{"formula": "scission of surface-bound HfH(NH2) into surface-bound HfH and NH2 on the Hf/N termination of HfN(100)", "xc": "rev-vdW-DF2", "Hf-N bond length in the transition state (breaking bond) [angstrom]": 3.14, "modulus of the imaginary harmonic frequency of the transition structure on a rigid slab [1/cm]": 148, "net charge on the adsorbate at the saddle point (Bader partitioning) [e]": -0.62, "ZPE correction to the forward barrier [eV]": 0.00}